Computed values

HSEsol+SOC predicts that BiSbO4 in I41/a has a calculated E$_{gap}$ of 3.51 eV.
PET-MAD-S 1.6+D3(BJ) (machine-learned potential) gives At2 Bi3 Li1 O4 in Amm2, No. 38 (remark: without LO-TO splitting) a highest Γ-point phonon frequency of 519 cm-1.